Q: What does r²SCAN give for Sr₃Er₂O₅Cl₂ in I4/mmm?
A: The E_form is -3.3 eV atom⁻¹.

Q: What does r²SCAN+rVV10 give for the C₆H₁₈B₁₀O₂ (010) surface in P-1?
A: The surface energy per unit area is 0.1 J m⁻².